Crystal & Method & Remark & Result \\
\hline
interstitial H in amorphous In-Sn-Zn oxide (In:Sn:Zn = 3:1:2) & HISS & a learned potential made the glass; not checked against measurements; leaves out levels buried in the valence band; some of its traps are shallow in r2SCAN, and may ionise in a larger cell & site standard deviation of the occupied KS defect level for hydroxyl plus two trapped electrons at charge -1 0.39 eV \\
an O vacancy in amorphous In-Mg oxide (In:Mg = 5:1) & HISS & a learned potential made the glass; leaves out levels buried in the valence band; some of its traps are shallow in r2SCAN, and may ionise in a larger cell & standard deviation across sites of the occupied Kohn–Sham defect state energy, in the 0 charge state 0.45 eV \\